First-principles data

Formula; System; Functional; Remark; Result
near-interface Si vacancy bearing 2 H atoms in the HfO2/Si(001) stack; depth 3.1 Å in the Si, upper (001) face against HfO2, interface 1; r2SCAN meta-GGA; "one site in one model; a metastable level in HSE06; the passivant doesn't stay bonded at the defect; includes a wider rearrangement of the stack; its rebonding leaves an atom further out short of a bond; its depth differs with its charge; the same calculation in HSE06 missed its lab check"; +4/+3 CTL with respect to the VBM of Si 0.18 eV
interstitial hydrogen near the interface of SiO2 on (001) Si under a biaxial tension of 1.5%; 5.5 Å inside a-SiO2 from interface 1, coordinated by 1 O (q = +1) or 1 Si (q = -1); TASK; "one site in one model; one charge is only metastable; its depth differs with its charge; the same calculation in HSE06 missed its lab check"; 0/-1 CTL with respect to the VBM of Si -0.16 eV
H-decorated V_O near the interface of Hf0.5Zr0.5O2/SiO2/Si(001); 0.1 Å into a-Hf0.5Zr0.5O2 from interface 2 (first SiO2-Hf0.5Zr0.5O2 interface); TASK; "one site in one model; a metastable level in HSE06; the passivant doesn't stay bonded at the defect; includes a wider rearrangement of the stack; its depth differs with its charge; the same calculation in HSE06 missed its lab check"; 0/-1 CTL with respect to the VBM of Si 0.88 eV